layered hexagonal ZnO co-doped with 8.33 cat% Li and 8.33 cat% Ga, held flat, 0 GPa, Zn$_{40}$Li$_4$Ga$_4$O$_{48}$ quasirandom supercell, single configuration / r2SCAN (remark: not checked against measurements) / E − E$_{wz}$ 81.7 meV per formula unit
(Mg, Hf)-codoped AlN in the rocksalt structure (8.33% and 8.33% of cation sites, respectively), 0 GPa, Al$_{40}$Mg$_4$Hf$_4$N$_{48}$ quasirandom supercell, single configuration / r2SCAN (remark: the same calculation in r2SCAN+rVV10 missed its lab check) / E − E$_{wz}$ 255.3 meV per formula unit
layered hexagonal GaN co-doped with 12.5 cat% Mg and 12.5 cat% Ti, held flat, 0 GPa, Ga$_{36}$Mg$_6$Ti$_6$N$_{48}$ quasirandom supercell, single configuration / LDA (remark: not checked against measurements) / E − E$_{wz}$ 279.5 meV per formula unit
layered hexagonal (held flat) GaN with Zn on 16.7% of the cation sites and Hf on 16.7% of the cation sites, stress-free, one quasi-random Ga32Zn8Hf8N48 cell / LDA (remark: not checked against measurements) / E − E$_{wz}$ 274.7 meV per formula unit
layered hexagonal AlN co-doped with 12.5 cat% Ca and 12.5 cat% Hf, held flat, 0 GPa, Al$_{36}$Ca$_6$Hf$_6$N$_{48}$ quasirandom supercell, single configuration / PBEsol (remark: not checked against measurements) / E − E$_{wz}$ 126.4 meV per formula unit
planar-constrained hexagonal h-Al$_{0.83}$Sc$_{0.17}$N with 4.17% of the cations replaced by La, 0 GPa, Al$_{38}$Sc$_8$La$_2$N$_{48}$ quasirandom supercell, single configuration / LDA (remark: not checked against measurements) / E − E$_{wz}$ 156.8 meV per formula unit
ZB Al$_{0.83}$Sc$_{0.17}$N containing 12.5% yttrium (cation basis), 0 GPa, Al$_{34}$Sc$_8$Y$_6$N$_{48}$ quasirandom supercell, single configuration / LDA (remark: not checked against measurements) / E − E$_{wz}$ 100.1 meV per formula unit
Zn$_{0.67}$Mg$_{0.33}$O in the NaCl (B1) structure containing 8.33% strontium on the metal sites, 0 GPa, Zn$_{28}$Mg$_{16}$Sr$_4$O$_{48}$ quasirandom supercell, single configuration / r²SCAN+rVV10 (remark: this method missed its lab check) / E − E$_{wz}$ 36.7 meV per formula unit
Ga$_{0.75}$Sc$_{0.25}$N in the layered hexagonal phase constrained flat, with anion-site O at 6.25% and compensating cation vacancies at 2.08% of cation sites, 0 GPa, Ga$_{35}$Sc$_{12}$N$_{45}$O$_3$ quasirandom supercell, single configuration / HSE06 on r²SCAN+rVV10 geometries (remark: not checked against measurements) / E − E$_{wz}$ 253.4 meV per formula unit
rocksalt-structured ZnO with substitutional Sc (4.17% of cation sites) and charge-compensating cation vacancies (2.08% of cation sites), 0 GPa, Zn$_{45}$Sc$_2$O$_{48}$ quasirandom supercell, single configuration / r²SCAN+rVV10 (remark: this method missed its lab check) / E − E$_{wz}$ 98.9 meV per formula unit
AlN in the NaCl (B1) structure containing 25% scandium on the metal sites, 0 GPa, Al$_{36}$Sc$_{12}$N$_{48}$ quasirandom supercell, single configuration / PBEsol (remark: the same calculation in r2SCAN+rVV10 missed its lab check) / E − E$_{wz}$ 45.7 meV per formula unit
zinc-blende-type GaN alloyed with Li and Zr at cation fractions of 4.17% and 8.33%, respectively, 0 GPa, Ga$_{42}$Zr$_4$Li$_2$N$_{48}$ quasirandom supercell, single configuration / LDA (remark: not checked against measurements) / E − E$_{wz}$ 46.2 meV per formula unit
GaN in the NaCl (B1) structure containing 4.17% yttrium on the metal sites, 0 GPa, Ga$_{46}$Y$_2$N$_{48}$ quasirandom supercell, single configuration / r²SCAN+rVV10 (remark: this method missed its lab check) / E − E$_{wz}$ 818.4 meV per formula unit
ZB ZnO containing 33.3% cadmium (cation basis), 0 GPa, Zn$_{32}$Cd$_{16}$O$_{48}$ quasirandom supercell, single configuration / LDA (remark: not checked against measurements) / E − E$_{wz}$ 12.0 meV per formula unit
layered hexagonal (held flat) AlN, stress-free / HSE06 on r²SCAN+rVV10 geometries (remark: not checked against measurements) / E − E$_{wz}$ 215.9 meV per formula unit
layered hexagonal AlN co-doped with 12.5 cat% Ca and 12.5 cat% Zr, held flat, 0 GPa, Al$_{36}$Ca$_6$Zr$_6$N$_{48}$ quasirandom supercell, single configuration / LDA (remark: not checked against measurements) / E − E$_{wz}$ 122.9 meV per formula unit
layered hexagonal (held flat) GaN with Nd on 8.33% of the cation sites, stress-free, one quasi-random Ga44Nd4N48 cell / LDA (remark: not checked against measurements) / E − E$_{wz}$ 420.6 meV per formula unit
AlN in the NaCl (B1) structure containing 33.3% lutetium on the metal sites, 0 GPa, Al$_{32}$Lu$_{16}$N$_{48}$ quasirandom supercell, single configuration / LDA (remark: the same calculation in r2SCAN+rVV10 missed its lab check) / E − E$_{wz}$ 166.0 meV per formula unit
planar-constrained hexagonal h-GaN with 33.3% of the cations replaced by Yb, 0 GPa, Ga$_{32}$Yb$_{16}$N$_{48}$ quasirandom supercell, single configuration / PBEsol (remark: not checked against measurements) / E − E$_{wz}$ 218.8 meV per formula unit
cubic zinc-blende AlN with Si substituted on 6.25% of the cation sites and 2.08% of the cation sites left vacant for charge compensation, 0 GPa, Al$_{44}$Si$_3$N$_{48}$ quasirandom supercell, single configuration / HSE06 on r²SCAN+rVV10 geometries (remark: not checked against measurements) / E − E$_{wz}$ 56.0 meV per formula unit
planar-constrained hexagonal h-GaN with 33.3% of the cations replaced by Nd, 0 GPa, Ga$_{32}$Nd$_{16}$N$_{48}$ quasirandom supercell, single configuration / PBEsol (remark: not checked against measurements) / E − E$_{wz}$ 274.1 meV per formula unit
layered hexagonal (held flat) AlN with Sc on 27.1% of the cation sites, stress-free, one quasi-random Al35Sc13N48 cell / r2SCAN (remark: not checked against measurements) / E − E$_{wz}$ 111.3 meV per formula unit
(Ca, V)-codoped AlN in the rocksalt structure (8.33% and 4.17% of cation sites, respectively), 0 GPa, Al$_{42}$Ca$_4$V$_2$N$_{48}$ quasirandom supercell, single configuration / r²SCAN+rVV10 (remark: this method missed its lab check) / E − E$_{wz}$ 334.3 meV per formula unit
layered hexagonal AlN co-doped with 4.17 cat% Be and 4.17 cat% Hf, held flat, 0 GPa, Al$_{44}$Be$_2$Hf$_2$N$_{48}$ quasirandom supercell, single configuration / r2SCAN (remark: not checked against measurements) / E − E$_{wz}$ 209.5 meV per formula unit